DFT results

formula & symmetry & system & theory & remark & result \\
\hline
CaIn2P2 & P63/mmc & - & RPBE & - & min. optical phonon freq. at Γ (imag. as negative) 36.16 cm-1 \\
TaTiC2 & P-6m2 & - & SevenNet-l3i5 (machine-learned potential) & - & E_f -0.61 eV atom⁻¹ \\
cubic perovskite potassium manganese trifluoride & Pm-3m & - & LDA & not the ground state & E_f -2.76 eV atom⁻¹ \\
ordered SnGe2Ta0.5Nb1.5Sb & I4mm & - & WC & - & density of electronic states g(E) within roughly 0.4 eV on either side of the Fermi level 0.337 states/eV per atom \\
ordered Cd0.25Zn0.75S0.5Te0.5 & Cmm2 & +1% isotropic strain within the (010) plane & PET-MAD-S 1.6 (machine-learned potential) & - & energy relative to the unstrained structure 1.623 meV per atom; average in-plane normal stress (+ tensile, − compressive) 0.998 GPa \\
ordered Hf0.5Zr0.5N & Amm2 & - & PBE+rVV10L & - & density of electronic states g(E) within roughly 0.4 eV on either side of the Fermi level 0.250 states/eV per atom \\
simple cubic bismuth & Pm-3m & - & GGA-PBE & - & density of electronic states g(E) within roughly 0.2 eV on either side of the Fermi level 0.584 states/eV per atom \\
ZrPbCl6 & Pmma & - & r²SCAN & doubtful: it includes the strain energy of another functional's geometry & E_f -1.50 eV atom⁻¹ \\